DFT results

compound  system  theory  remark  ΔE_TS (vs. separated reactants) [eV]  E_TS − E_IS, with the adsorbed state as initial state (IS) [eV]  inhibitor-induced shift in transition-state energy (inhibited minus uninhibited surface, each at its best site) [eV]
β-Si3N4(0001) with 6.0 OH/nm² and 6.0 NH/nm²  reaction O-H* + MoCl5 → O-MoCl4* + HCl at a full inhibitor layer of (dimethylamino)trimethylsilane (bound by SiMe3(NMe2) + H* → SiC3H9* + C2H7N; 2.0 per nm²), 1.50 nm² supercell  rev-vdW-DF2//r2SCAN+rVV10  not checked against measurements; from a constrained structure, not a true saddle; the slab has a lower form  1.67  2.04  1.46